Computed values

vdW-DF3-opt2 predicts that aluminum on the magnesium site in Mg2NiCu3 (R-3m) (1/8 substitution) (remark: doubtful: it includes the strain energy of another functional's geometry) has a substitutional energy of 0.00 eV.
LDA gives gold on the palladium site (12-fold site) in SrPd3P (C2/m) (1/18 substitution) an electronic DOS in a window of about ±0.4 eV centered on the Fermi energy of 0.411 states/eV per atom.
r2SCAN gives the (101) surface of Mn2B (I4/mcm) (4.7 Å thick layer) (remark: doubtful) a computed energy band gap of 0.00 eV. When bulk Mn2B (phase not stated) is measured, the band gap is 0 eV (a metal, no gap).
HSE06 predicts that a neutral Pt interstitial in RbPtO6I (P312) (27-atom cell) has a maximum host-atom displacement of 0.480 Å.
HSE12s predicts that a neutral Au-on-In antisite (10-fold site) in AuAg4In7 (Amm2) (24-atom cell) has an electronic DOS in a window of about ±0.4 eV centered on the Fermi energy of 0.328 states/eV per atom.
r2SCAN+SOC predicts that AgAl5 (P3m1) has an electronic DOS in a window of about ±0.4 eV centered on the Fermi energy of 0.343 states/eV per atom.
PBEsol gives Sc5MoN6 (C2/m) an average volume per atom of 10.7 Å^3/atom.
LDA predicts that a neutral cadmium self-interstitial in orthorhombic Cd2SnO4 (28 atoms per supercell, pure elements as reference) (remark: doubtful: it includes the strain energy of another functional's geometry) has an E_f of 3.57 eV.
r2SCAN+rVV10 gives the (100) surface of CaScTaIr2 (I-4m2) (8.7 Å thick layer) an electronic DOS in a window of about ±0.2 eV centered on the Fermi energy of 0.824 states/eV per atom.
r2SCAN gives the neutral copper vacancy (site 3 of 3) in Ca2Cu4GaSi3 (P-4m2) (30 atoms per supercell, pure elements as reference) (remark: doubtful) an E_f of 0.94 eV.
r2SCAN predicts that the (100) surface of BaRuIrGe2 (I-4m2) (8.5 Å thick layer) (remark: doubtful: the gap is so narrow that the bands may be crossed or inverted) has a computed minimum direct energy gap of 0.243 eV.
r2SCAN+SOC gives aluminum on the germanium site in beta-MoGe2 (I4/mmm) (1/18 substitution) an electronic DOS in a window of about ±0.4 eV centered on the Fermi energy of 0.246 states/eV per atom.
HSE06 gives the neutral rhodium vacancy (site 3 of 3) in Sr3Rh8B6 (Fmmm) (34 atoms per supercell, pure elements as reference) (remark: doubtful: it includes the strain energy of another functional's geometry) an E_f of 3.30 eV.
r2SCAN predicts that Cd substituting for Ga (site 3 of 5) in Ga5P4Sb (Cm) (1 in 15) has a computed largest spacing between adjacent energy levels near the Fermi level of 0.559 eV and a computed ε(lowest unoccupied) − ε(highest occupied) of 0.000 eV.
PBEsol predicts that silicon on the gallium site in MgIr4Zn2Ga (P4/mmm) (1/4 substitution) has a substitutional energy of -1.22 eV.
SCAN gives the (001) surface of RhGa4 (P-421c) (6.5 Å thick layer) (remark: doubtful: it includes the strain energy of another functional's geometry) a γ_surf of 1.11 J/m².